Calculated properties

r²SCAN gives a neutral Mn-on-P antisite (site 1 of 3) in La2MnIr3P4 (space group P-4m2) (30-atom cell) a mean outward NN displacement Δr around the defect of 0.074 Å and a largest host-atom relaxation distance of 0.145 Å.